Within derived from VASP (r2SCAN) and from the RPA on formation and cohesion (on r2SCAN's orbitals), chalcopyrite zinc silicon arsenide is found to have an abs(ΔE$_{f}$(RPA) − ΔE$_{f}$(DFT)) of 0.01 eV atom⁻¹.
LiMoSiO$_{4}$ (space group Pnma) was studied in r2SCAN+U, where its magnetic moment equals 0.00 μB per atom.
Ti$_{2}$NiGe$_{2}$ (space group P2$_{1}$/m) was studied in DFT (r2SCAN) (remark: the magnetic order is undecided), where its highest magnetic moment on any atom equals 0.08 Bohr magnetons, its saturation magnetic polarisation J$_{s}$ equals 0.02 T, its absolute spin polarisation at the Fermi level equals 24 % and its lowest energy among non-FM spin configurations, referenced to FM equals 0.0 meV per magnetic atom.
Ru$_{3}$Se$_{5}$F$_{2}$ (space group Pca2$_{1}$) was studied in r2SCAN+rVV10, where its magnetic moment equals 0.00 μB per atom.